Calculated properties

| Compound | Space group | System | experimental value | Theory | Remark | Result |
|---|---|---|---|---|---|---|
| L10 NiPt | P4/mmm | - | - | phonons alone in PBEsol, with the spins held in order, at 300 K | - | phonon contribution to the electrical resistivity at 300 K 4.42 uOhm cm; electron mean free path due to electron-phonon scattering at 300 K 24.4 nm |
| Cs4TlPb2BiO6 | P21 | temperature: 300 | - | Boltzmann equation in PET-MAD, on a structure that the potential relaxed and DFT didn't | - | MLIP-BTE ⟨κ_lat⟩ at 300 K 0.60 W/mK; lattice thermal conductivity along the most conductive direction at 300 K from the Boltzmann transport equation with a machine-learned potential 0.66 W/mK; Boltzmann-transport lattice thermal conductivity κl along the poorest-conducting direction at 300 K from a machine-learned force field 0.52 W/mK; anisotropy factor κ_lat(max)/κ_lat(min) at T = 300 K from the BTE with MLIP force constants 1.27; orientation-averaged phonon thermal conductivity at 300 K excluding phonon-isotope scattering (BTE with MLIP force constants) 0.60 W/mK; avg. phonon linewidth/frequency (300 K, BTE, ML potential) 7.94 % |
| Li2RuSi3 | P63/mmc | spin-orbit: if heavy | - | r2SCAN with the coupling to phonons | - | Sommerfeld constant from r2SCAN with any spin-orbit coupling correction included 19.77 mJ/(mol K²) |
| ordered HgGa2Ge0.5Si0.5P4 | Pm | temperature: 300, grain: 50 | - | hybrid DFT (HSE06) | - | maximum directional lattice thermal conductivity κ_lat at T = 300 K (BTE with HSE06 force constants) 14.15 W/mK; HSE06-BTE average κ_lat at 300 K with no isotope scattering 12.96 W/mK; proportion of heat-carrying phonon scattering due to 4-phonon interactions at 300 K (Peierls-Boltzmann equation, HSE06 hybrid functional) 9.8 %; mean free path above which phonons carry half of the heat at 300 K (Boltzmann transport, HSE06) 598.2 nm; aa component of the lattice thermal conductivity tensor at 300 K (phonon Boltzmann equation, DFT-HSE06) 12.70 W/mK; κph,b (300 K, HSE06 BTE) 14.15 W/mK |
| CsAlSiO4 | Pna21 | temperature: 300 | - | Boltzmann equation in PET-MAD, on a structure that the potential relaxed and DFT didn't | - | coherence (tunnelling) conductivity normalised to total κL at 300 K (BTE, MLIP force constants) 29.00 %; 4ph share of the total scattering rate of heat-carrying phonons at 300 K (phonon BTE with an ML potential) 20.0 %; Λ50 at 300 K (phonon BTE, MLIP) 2.1 nm; κ_lat (a axis, 300 K, MLIP-BTE) 0.92 W/mK; κL along b at 300 K (BTE, MLIP) 2.15 W/mK; κL along c at 300 K (MLIP-BTE) 2.50 W/mK |
| orthorhombic SrCuO2 | - | - | density = 5.32 g/cm³ (single crystal, X-ray density) | r2SCAN+U | - | volumetric mass density 5.33 g cm⁻³; E_compound − E_competing phases -8 meV atom⁻¹ |
| LuAl4C3N | P3m1 | - | - | hybrid DFT (HSE06) | - | computed band gap Eg 1.18 eV |
| ZrTi2(21-30) | P6/mmm | - | - | DFT (r2SCAN) | - | surface energy σ 2.05 J m⁻² |
| ordered SrMg0.5Cd0.5Sn2O6 | R3 | bands: hse06, direction: fastest, kelvin: 300, field: 300, length: 50 | - | ensemble Monte Carlo (on r2SCAN's valleys corrected by HSE06) | - | electron peak velocity v_peak 2.37 10⁷ cm/s; applied field needed to bring electrons to 90% of their highest drift velocity 330 kV/cm; v_drift (electrons, F = 300 kV/cm) 2.00 10⁷ cm/s; average carrier energy for electrons under a 300 kV/cm applied field 0.176 eV; mean electron velocity over the first 50 nm of travel (E = 300 kV/cm) 1.89 10⁷ cm/s; MC-simulated electron mobility μn along the applied field 190 cm² V⁻¹ s⁻¹ |
| BaSr4Ti8Sn3O24 | Pmmm | - | - | DFT (r2SCAN) | - | formation enthalpy -3.03 eV per atom |
| potarite (PdHg) | - | - | - | DFT (r2SCAN) | - | magnetic moment per atom 0.00 μB/atom |
| RbCu2NbTe4 | Ama2 | - | - | r2SCAN+rVV10 | - | magnetic moment per atom 0.00 μB/atom |
| ZrNbN | P4/nmm | - | - | DFT (r2SCAN) | - | formation enthalpy -1.26 eV per atom |
| spinel CdIn2Se4(1 1 0) | - | - | - | r2SCAN+rVV10 | - | surface energy σ 0.59 J m⁻² |
| RuZn5 | Immm | - | - | DFT (PBEsol) | - | bulk modulus B0 142 GPa |
| GdMnCu4(1 3 1) | Cmmm | - | - | DFT (r2SCAN) | - | surface energy σ 1.50 J m⁻² |
| WB | P63/mmc | - | WB (α, tetragonal Bg α-MoB-type, I41/amd): formation enthalpy = -0.326 eV/atom (298 K) | DFT (r2SCAN) | - | formation enthalpy -0.08 eV per atom |
| Ag2HgCd2 | I4/mmm | - | - | r2SCAN+rVV10 | - | formation enthalpy 0.00 eV per atom |
| BiInTe | Pnma | temperature: 600, bands: hse06, carriers: electrons, doping: 19 | - | perturbation theory (r2SCAN) | - | AMSET input high-frequency relative permittivity 13.3 |
| Al5Si3 | Pmma | - | - | DFT (r2SCAN) | - | Fermi velocity (RMS average) 9.67 10⁵ m/s; unscreened plasma frequency along a 7.57 eV; Drude plasma frequency for E ∥ b 6.84 eV; c-axis plasma frequency 0.52 eV |
| Be3Ge2O7 | P21 | (001) surface | - | DFT (r2SCAN) | - | surface energy σ 0.53 J m⁻² |
| TlPO3 | Pnma | - | - | r2SCAN+rVV10 | - | bulk modulus B0 30 GPa |
| LaBi2Te4I(0001) | P3m1 | - | - | r2SCAN+rVV10 | - | surface energy σ 0.12 J m⁻² |
| TmScRh2Te2 | P-4m2 | - | - | r2SCAN+rVV10 | 4f moments left out | magnetic moment per atom 0.00 μB/atom |
| Mg3W2Mo3N10 | R3m | pair: Mo W | - | PET-MAD, in a cluster expansion on structures that the potential relaxed and DFT didn't | - | energy of ordering from the cluster expansion of a machine-learned force field 6 meV atom⁻¹ |
| CaNb2O6 | P-3 | (10-11) surface | - | DFT (r2SCAN) | - | surface energy σ 0.76 J m⁻² |
| Bi6UO12 | R-3 | - | - | DFT (r2SCAN) | - | magnetic moment per atom 0.00 μB/atom |
| BiThTe | P4/nmm | spin-orbit: if heavy | - | Ziman's formula (on r2SCAN's electron-phonon coupling, with PBEsol's spin-orbit correction) | - | phonon-limited TCR at 300 K (r2SCAN, including any SOC correction) 0.341 % per K |
| LiHgTiNbO6 | Pc | - | - | hybrid DFT (HSE06) | - | formation enthalpy -2.26 eV per atom |
| Rb4Pt | Cmcm | - | - | r2SCAN+rVV10 | - | atomic volume 65.0 Å^3/atom |
| BaCd2Zn2Se5 | P-4m2 | - | - | hybrid DFT (HSE06) | - | computed band gap Eg 2.21 eV |
| GaSiAsSe | R3m | - | - | r2SCAN+rVV10 | - | bulk modulus B0 35 GPa |